r²SCAN run on TlSb (space group Fm-3m) finished: density ρ = 9.03 g cm⁻³, energy relative to competing phases = 206 meV/atom, E_coh = 2.14 eV per atom, total density of states (TDOS) at E_F = 0.62 per eV per atom
PBEsol run on hexagonal tantalum carbide (space group #194) finished: density ρ = 14.32 g cm⁻³, energy relative to competing phases = 56 meV/atom, total density of states (TDOS) at E_F = 0.20 per eV per atom [measured: TaC (fcc, Fm-3m): density 14.5 g/cm³]